We ran DD-PBE0 on HSE06 geometries on Cl on O's site next to Ge on Al's site in α-Al2O3 (space group R-3c) (charge +1, spin 1/2, about C1 symmetry, nucleus: O with 3 Al at 1.86 to 1.98 Å and 1 Ge at 1.95 Å, 1.95 Å from the atom with the most spin) (remark: this charge is never the stable one) and found that its isotropic ¹⁷O hyperfine coupling a is -116 MHz, its axial ¹⁷O hyperfine coupling b (A∥ = a + 2b) is -20.1 MHz and its net spin on the atom (in its Voronoi cell) is 0.117 electrons.
We ran DD-PBE0 on HSE06 geometries on a substitutional C impurity at the Si site adjacent to a substitutional S impurity at the O site in alpha-quartz SiO$_2$ (charge +1, spin 1/2, about C1 symmetry, nucleus: O with 2 Si at 1.61 to 1.62 Å, 2.96 Å from the atom with the most spin) and found that its isotropic ¹⁷O hyperfine coupling a is -2.32 MHz, its axial ¹⁷O hyperfine coupling b (A∥ = a + 2b) is -3.32 MHz, its quadrupole coupling eQVzz/h of ¹⁷O is -5.22 MHz and its net spin on the atom (in its Voronoi cell) is 0.018 electrons.
When a substitutional Si impurity at the La site adjacent to a La-site vacancy in hexagonal La$_2$O$_3$ (charge -1, spin 1/2, about C1 symmetry, nucleus: O with 1 O at 2.40 Å and 4 La at 2.40 to 2.51 Å, 2.4 Å from the atom with the most spin) is calculated with HSE06 (remark: this charge is never the stable one), the isotropic ¹⁷O hyperfine coupling a is -43.7 MHz, the axial ¹⁷O hyperfine coupling b (A∥ = a + 2b) is -39.9 MHz, the quadrupole coupling eQVzz/h of ¹⁷O is -4.08 MHz, the field-gradient asymmetry η is 0.08, the net spin on the atom (in its Voronoi cell) is 0.243 electrons and the net s spin on the atom (in its PAW sphere) is 0.007 electrons.
We ran DD-PBE0 on HSE06 geometries on a substitutional C impurity at the O site adjacent to a substitutional Ga impurity at the Zr site in monoclinic ZrO$_2$ (space group P2$_1$/c) (charge 0, spin 1/2, on the O site with 3 Zr at a mean 2.09 Å, about C1 symmetry, nucleus: O with 3 Zr at 2.10 to 2.19 Å, 2.77 Å from the atom with the most spin) (remark: this charge is never the stable one) and found that its isotropic ¹⁷O hyperfine coupling a is -12.6 MHz, its axial ¹⁷O hyperfine coupling b (A∥ = a + 2b) is -5.62 MHz, its quadrupole coupling eQVzz/h of ¹⁷O is 0.66 MHz and its net spin on the atom (in its Voronoi cell) is 0.037 electrons.
We ran PBEsol on HSE06 geometries on Cu on Zn's site next to N on O's site in wurtzite ZnO (space group P63mc) (charge +3, spin 1/2, about Cs symmetry, nucleus: O with 1 Cu at 1.81 Å and 3 Zn at 1.96 to 2.02 Å, 2.84 Å from the atom with the most spin, mean of 2 alike) (remark: may be spin-contaminated) and found that its isotropic ¹⁷O hyperfine coupling a is -6.63 MHz, its axial ¹⁷O hyperfine coupling b (A∥ = a + 2b) is 1.42 MHz, its quadrupole coupling eQVzz/h of ¹⁷O is -1.93 MHz and its net spin on the atom (in its Voronoi cell) is -0.008 electrons.
We ran PBEsol on HSE06 geometries on a substitutional W impurity at the In site adjacent to a Zn-on-Ga antisite defect in monoclinic ZnGaInO$_4$ (space group P2/m) (Ga and Zn ordered in rows, charge 0, spin 1, on the In site with 6 O at a mean 2.19 Å, about Cs symmetry, nucleus: O with 1 Zn at 2.02 Å, 1 W at 2.03 Å and 2 In at 2.21 to 2.23 Å, 2.03 Å from the atom with the most spin, mean of 2 alike) (remark: sensitive to the k-mesh) and found that its isotropic ¹⁷O hyperfine coupling a is -7.21 MHz, its axial ¹⁷O hyperfine coupling b (A∥ = a + 2b) is -2.09 MHz, its quadrupole coupling eQVzz/h of ¹⁷O is 0.67 MHz and its net spin on the atom (in its Voronoi cell) is 0.048 electrons.
When a substitutional Al impurity at the Zr site adjacent to a substitutional La impurity at the Zr site in ordered Hf$_{0.5}$Zr$_{0.5}$O$_2$ (space group Pc) (polar orthorhombic phase, Hf and Zr in alternate (001) planes, charge -1, spin 1/2, about C1 symmetry, nucleus: O with 2 Zr at 2.06 to 2.15 Å and 1 Hf at 2.13 Å, 2.65 Å from the atom with the most spin) is calculated with HSE06 (remark: this charge is never the stable one), the isotropic ¹⁷O hyperfine coupling a is -5.68 MHz, the axial ¹⁷O hyperfine coupling b (A∥ = a + 2b) is -5.35 MHz, the quadrupole coupling eQVzz/h of ¹⁷O is 1.69 MHz, the field-gradient asymmetry η is 0.56, the net spin on the atom (in its Voronoi cell) is 0.030 electrons and the net s spin on the atom (in its PAW sphere) is 0.001 electrons.
When Be on Ga's site next to Cl on O's site in β-Ga2O3 (space group C2/m) (charge +1, spin 1/2, on the Ga site with 4 O at a mean 1.84 Å and the O site with 3 Ga at a mean 1.91 Å, about C1 symmetry, nucleus: O with 1 Be at 1.68 Å and 2 Ga at 1.94 to 2.10 Å, with the most spin) is calculated with PBEsol on HSE06 geometries, the isotropic ¹⁷O hyperfine coupling a is -38.9 MHz, the axial ¹⁷O hyperfine coupling b (A∥ = a + 2b) is -75.4 MHz, the quadrupole coupling eQVzz/h of ¹⁷O is -4.21 MHz and the net spin on the atom (in its Voronoi cell) is 0.484 electrons.
We ran HSE06 on a substitutional Al impurity at the Hf site adjacent to a substitutional N impurity at the O site in o-HfO$_2$ (space group Pca2$_1$) (charge +3, spin 1/2, on the O site with 3 Hf at a mean 2.10 Å, about C1 symmetry, nucleus: O with 1 N at 1.35 Å and 2 Hf at 2.21 to 2.29 Å, 1.35 Å from the atom with the most spin) (remark: the electron may be partly the host's own) and found that its isotropic ¹⁷O hyperfine coupling a is -12.5 MHz, its axial ¹⁷O hyperfine coupling b (A∥ = a + 2b) is -22.0 MHz, its quadrupole coupling eQVzz/h of ¹⁷O is -13.1 MHz, its field-gradient asymmetry η is 0.54, its net spin on the atom (in its Voronoi cell) is 0.117 electrons and its net s spin on the atom (in its PAW sphere) is 0.002 electrons.
We ran PBEsol on HSE06 geometries on a substitutional Tc impurity at the Ti site in tetragonal TiSrO$_3$ (space group I4/mcm) (charge -1, spin 1, about C2h symmetry, nucleus: O with 2 Ti at 1.92 to 1.98 Å and 3 Sr at 2.74 to 2.78 Å, 4.39 Å from the atom with the most spin, mean of 4 alike) (remark: some of the distortion may be the host's own) and found that its isotropic ¹⁷O hyperfine coupling a is -0.28 MHz, its axial ¹⁷O hyperfine coupling b (A∥ = a + 2b) is -0.22 MHz, its quadrupole coupling eQVzz/h of ¹⁷O is -0.52 MHz and its net spin on the atom (in its Voronoi cell) is 0.001 electrons.
We ran PBEsol on HSE06 geometries on a substitutional Zn impurity at the Ge site in rutile GeO$_2$ (space group P4$_2$/mnm) (charge 0, spin 1, about Cs symmetry, nucleus: O with 3 Ge at 1.89 to 1.90 Å, 2.63 Å from the atom with the most spin, mean of 2 alike) (remark: another electronic state than HSE06's) and found that its isotropic ¹⁷O hyperfine coupling a is 0.23 MHz, its axial ¹⁷O hyperfine coupling b (A∥ = a + 2b) is -3.07 MHz, its quadrupole coupling eQVzz/h of ¹⁷O is 6.98 MHz and its net spin on the atom (in its Voronoi cell) is 0.035 electrons.
We ran DD-PBE0 on HSE06 geometries on La on Hf's site in HfSiO4 (space group I41/amd) (charge 0, spin 1/2, about C1 symmetry, nucleus: O with 1 Si at 1.59 Å, 1 Hf at 2.11 Å and 1 La at 2.45 Å, 2.41 Å from the atom with the most spin) (remark: the defect's images may have set the spin's place) and found that its isotropic ¹⁷O hyperfine coupling a is -5.35 MHz, its axial ¹⁷O hyperfine coupling b (A∥ = a + 2b) is -15.5 MHz, its quadrupole coupling eQVzz/h of ¹⁷O is 3.56 MHz and its net spin on the atom (in its Voronoi cell) is 0.085 electrons.